Calculated properties

| compound | space group | case | functional | volume [Å³/atom] |
|---|---|---|---|---|
| ordered Ba<sub>0.5</sub>Sr<sub>0.5</sub>Ga | C2 | - | r²SCAN | 36.9 |
| CdBr2 | I-42d | - | GAM | 37.8 |
| Ta<sub>2</sub>NbMo<sub>3</sub> | I4/mmm | I4/mmm atomic arrangement with 56% mixed pairs | GGA-PBEsol | 16.3 |
| ordered Ba<sub>0.75</sub>Ca<sub>0.25</sub>S | Pm-3m | - | GGA-PBEsol | 29.8 |